Calculations on a C atom (bonded to 3 H and C; one of 3 alike) of intact adsorbed Y(EtCp)3 on α-cristobalite SiO2(101) with 4.9 single silanols per nm² (coverage 0.61 per nm²) with r²SCAN+rVV10 yield a C–H bond length of 1.09 angstrom, an internuclear distance of the carbon-carbon bond of 1.53 angstrom and a z coordinate relative to the highest non-hydrogen atom of the slab without adsorbate of 6.9 angstrom.
Calculations on an ordered monolayer of the carboxylic acid C7H5F9O2 (R-COOH → RCOO* + H*, R = 1H,1H,2H,2H-perfluorohexyl, H* on a surface anion) on bare rutile TiO₂(110) (areal density 3.49 nm⁻², 2-molecule supercell) with BEEF-vdW on rev-vdW-DF2 geometries (remark: this kind of calculation missed its lab check; sensitive to the slab's thickness; such changes were mostly too negative; protons moved, so the layer isn't quite the equation's product) yield a surface-dipole contribution to the work function change on coating (vacuum-level step, no band bending) of 0.29 eV.
Calculations on Ti(CH₃O)Cl₃ + CH₃OH → Ti(CH₃O)₂Cl₂ + HCl (gas-phase protonolysis) with PBE0-D3(BJ)//ωB97X-D3(BJ) (remark: the same calculation in ωB97M-V missed its lab check on activation energies) yield a Δ‡H at 298 K (singlet PES, referenced to separated reactants) of 12.9 kJ/mol.
With HSE06 on r²SCAN geometries, we obtain for a Ga atom (bonded to 4 O; 3.96 Å from the defect) at an O vacancy (charge 0; the missing O was bonded to 3 Ga; nearest metals Ga at 1.4 Å, Ga at 1.6 Å, Ga at 2.0 Å, Ga at 2.8 Å and Zn at 3.1 Å) in a-Ga-Zn-O (cation ratio Ga:Zn = 5:1) (remark: such values missed their lab check; a learned potential made the glass) a ⁷¹Ga quadrupole coupling C_Q (eQV_zz/h) of 18.1 MHz.